Simulation summary

WGeSi [I4mm], tungsten-site titanium, substituted fraction x = 1/9; PBE; density of states within about 0.4 eV of the Fermi energy: 0.262 states/eV per atom